| Formula | Case | Functional | Density of states within about 0.2 eV of the Fermi energy [states/eV per atom] |
|---|---|---|---|
| GaSb | atomically thin sheet | LDA (VWN) | 0.412 |